PBEsol (partly with r2SCAN force constants) + T-matrix and Boltzmann transport run on diamond (C), Fe interstitial, defect charge +1, spin moment 1 μ_B, phonon-electron scattering not included (remark: the same calculation in r2SCAN missed its lab check on dopants that give free carriers; leaves out scattering by the defect's spin or reorientation; from a small supercell, whose images affect the defect strongly) finished: phononic thermal conductivity at 300 K with 1 × 10¹⁷ defects per cubic centimeter = 2280 W/(m K), κ_ph (T = 300 K, n_def = 1 × 10¹⁸ cm⁻³) = 2060 W/(m K), lattice thermal conductivity (LTC) with 1 × 10^19 defects/cm^3 at T = 300 K = 1240 W/(m K), κ_latt(300 K) at a defect concentration of 1×10²⁰ cm⁻³ = 417 W/(m K)
HSE06 (partly with r2SCAN force constants) + T-matrix and Boltzmann transport run on zinc blende SiC, Be substitutional on Si, q = -2, defect density 1×10²⁰ cm⁻³, without phonon-carrier scattering (remark: the same calculation in r2SCAN missed its lab check on dopants that give free carriers; the defect's scattering is probably a little low; the change in the bonds probably reaches beyond the atoms calculated) finished: k_L (T = 300 K, boundary scattering length 20 nm) = 34.5 W/(m K), k_L (T = 300 K, boundary scattering length 100 nm) = 93.3 W/(m K), k_L (T = 300 K, boundary scattering length 1000 nm) = 215 W/(m K)
r2SCAN + T-matrix and Boltzmann transport run on periclase (MgO), N substitutional on O, charge 0, 1 unpaired e⁻, defect conc. 1E20/cm³ (remark: this method missed its lab check; leaves out scattering by the defect's spin or reorientation; the change in the bonds probably reaches beyond the atoms calculated) finished: k_L (T = 300 K, boundary scattering length 20 nm) = 17.7 W/(m K), k_L (T = 300 K, boundary scattering length 100 nm) = 27.6 W/(m K), k_L (T = 300 K, boundary scattering length 1000 nm) = 36.4 W/(m K)
HSE06 (partly with r2SCAN force constants) + T-matrix and Boltzmann transport run on BN (F-43m), C on B's site, neutral, 1 unpaired electron, 1e20 defects/cm³ (remark: the same calculation in r2SCAN missed its lab check; leaves out scattering by the defect's spin or reorientation) finished: lattice thermal conductivity at 300 K with defect scattering from the mass difference only = 902 W/(m K), phonon thermal conductivity at 300 K with defect-induced force-constant changes but no mass difference = 651 W/(m K)
HSE06 (partly with r2SCAN force constants) + T-matrix and Boltzmann transport run on zinc blende BP, C substitutional on B, q = +1, defect density 1×10²⁰ cm⁻³, without phonon-carrier scattering (remark: the same calculation in r2SCAN missed its lab check on dopants that give free carriers) finished: lattice thermal conductivity at 300 K with defect scattering from the mass difference only = 535 W/(m K), phonon thermal conductivity at 300 K with defect-induced force-constant changes but no mass difference = 501 W/(m K)
PBEsol (partly with r2SCAN force constants) + T-matrix and Boltzmann transport run on α-Ga2O3 (R-3c, no. 167), Ta substitutional on Ga, +2 charge state, excluding phonon scattering by free carriers, isotropic average (remark: the same calculation in r2SCAN missed its lab check on dopants that give free carriers; the defect's scattering is probably a little low) finished: phononic thermal conductivity at 300 K with 1 × 10¹⁷ defects per cubic centimeter = 15.2 W/(m K), κ_ph (T = 300 K, n_def = 1 × 10¹⁸ cm⁻³) = 15.2 W/(m K), lattice thermal conductivity (LTC) with 1 × 10^19 defects/cm^3 at T = 300 K = 14.8 W/(m K), κ_latt(300 K) at a defect concentration of 1×10²⁰ cm⁻³ = 12.3 W/(m K), lattice part of the thermal conductivity at 300 K with 1 × 10²¹ defects per cm³ = 7.00 W/(m K)
HSE06 (partly with r2SCAN force constants) + T-matrix and Boltzmann transport run on zinc blende InAs (F-43m, no. 216), Si substitutional on In, q = +1, defect density 1×10²⁰ cm⁻³, without phonon-carrier scattering (remark: the same calculation in r2SCAN missed its lab check on dopants that give free carriers; the defect's scattering is probably a little low) finished: k_L (T = 300 K, boundary scattering length 20 nm) = 2.92 W/(m K), k_L (T = 300 K, boundary scattering length 100 nm) = 6.14 W/(m K), k_L (T = 300 K, boundary scattering length 1000 nm) = 12.5 W/(m K)
PBEsol (partly with r2SCAN force constants) + T-matrix and Boltzmann transport run on zinc-blende GeSi (F-43m), P on Ge's site, ordered model, charge +1, no free-carrier scattering (remark: the same calculation in r2SCAN missed its lab check on dopants that give free carriers; the real, disordered material conducts heat much less well) finished: phononic thermal conductivity at 300 K with 1 × 10¹⁷ defects per cubic centimeter = 109 W/(m K), κ_ph (T = 300 K, n_def = 1 × 10¹⁸ cm⁻³) = 108 W/(m K), lattice thermal conductivity (LTC) with 1 × 10^19 defects/cm^3 at T = 300 K = 104 W/(m K), κ_latt(300 K) at a defect concentration of 1×10²⁰ cm⁻³ = 79.3 W/(m K), lattice part of the thermal conductivity at 300 K with 1 × 10²¹ defects per cm³ = 37.9 W/(m K)
HSE06 (partly with r2SCAN force constants) + T-matrix and Boltzmann transport run on wurtzite AlN (P6_3mc, no. 186), C interstitial, +2 charge state, excluding phonon scattering by free carriers, isotropic average (remark: the same calculation in r2SCAN missed its lab check on dopants that give free carriers; the defect's scattering is probably a little low; from a small supercell, whose images affect the defect strongly; rough, as a distortion around the defect is nearly unstable) finished: phononic thermal conductivity at 300 K with 1 × 10¹⁷ defects per cubic centimeter = 338 W/(m K), κ_ph (T = 300 K, n_def = 1 × 10¹⁸ cm⁻³) = 322 W/(m K), lattice thermal conductivity (LTC) with 1 × 10^19 defects/cm^3 at T = 300 K = 240 W/(m K), κ_latt(300 K) at a defect concentration of 1×10²⁰ cm⁻³ = 101 W/(m K), lattice part of the thermal conductivity at 300 K with 1 × 10²¹ defects per cm³ = 29.4 W/(m K)
r2SCAN + Boltzmann transport (3- and 4-phonon and isotope scattering) run on alpha-Al2O3 (remark: not checked against measurements) finished: lattice thermal conductivity perpendicular to the c axis at 300 K = 39.0 W/(m K), κ_L ∥ c at 300 K = 40.6 W/(m K) [experimental value: thermal conductivity = 40 W/(m K) (sapphire, single crystal, along c, 298 K)]
PBEsol (partly with r2SCAN force constants) + T-matrix and Boltzmann transport run on wurtzite BeO (P6_3mc, no. 186), Zn substitutional on Be, charge state -2, free-carrier scattering neglected, defect concentration 1 × 10²⁰ cm⁻³, directionally averaged (remark: the same calculation in r2SCAN missed its lab check on dopants that give free carriers) finished: lattice thermal conductivity at 300 K with defect scattering from the mass difference only = 194 W/(m K)
r2SCAN + T-matrix and Boltzmann transport run on wurtzite ZnO (P6_3mc, no. 186), Fe substitutional on Zn, isotropic average, defect density 1e20 cm-3, +1 charge state, 5 unpaired spins, electron-phonon scattering not included (remark: this method missed its lab check on dopants that give free carriers; the defect's scattering is probably a little low; leaves out scattering by the defect's spin or reorientation) finished: phonon thermal conductivity at 300 K with defect-induced force-constant changes but no mass difference = 45.0 W/(m K)
r2SCAN + T-matrix and Boltzmann transport run on zinc blende AlP (F-43m, no. 216), Y substitutional on Al, defect conc. 1E20/cm³, charge 0 (remark: this method missed its lab check) finished: k_L (T = 300 K, boundary scattering length 20 nm) = 11.1 W/(m K), k_L (T = 300 K, boundary scattering length 100 nm) = 21.2 W/(m K), k_L (T = 300 K, boundary scattering length 1000 nm) = 31.5 W/(m K)
HSE06 (partly with r2SCAN force constants) + T-matrix and Boltzmann transport run on ZnInGaO4 (R3m, no. 160), P substitutional on In, ordered structure, charge state +2, phonon-carrier scattering neglected, defect concentration 1×10²⁰ cm⁻³, directionally averaged (remark: the same calculation in r2SCAN missed its lab check on dopants that give free carriers; the defect's scattering is probably a little low; the real, disordered material conducts heat much less well) finished: phonon thermal conductivity at 300 K with defect-induced force-constant changes but no mass difference = 20.5 W/(m K)
HSE06 (partly with r2SCAN force constants) + T-matrix and Boltzmann transport run on bixbyite In2O3 (Ia-3), C on O's site, charge +4, C relaxed off the site, like an interstitial beside a vacancy, no free-carrier scattering (remark: the same calculation in r2SCAN missed its lab check on dopants that give free carriers; the defect's scattering is probably a little low; the change in the bonds probably reaches beyond the atoms calculated; rough, as it's largely extrapolated to long waves; rough, as an atom is too loosely held to be harmonic) finished: lattice part of the thermal conductivity at 300 K with 1 × 10²¹ defects per cm³ = 4.18 W/(m K)
HSE06 (partly with r2SCAN force constants) + T-matrix and Boltzmann transport run on c-Si, K interstitial, q = +1, defect density 1×10²⁰ cm⁻³, without phonon-carrier scattering (remark: the same calculation in r2SCAN missed its lab check on dopants that give free carriers) finished: k_L (T = 300 K, boundary scattering length 20 nm) = 12.0 W/(m K), k_L (T = 300 K, boundary scattering length 100 nm) = 22.7 W/(m K), k_L (T = 300 K, boundary scattering length 1000 nm) = 41.4 W/(m K)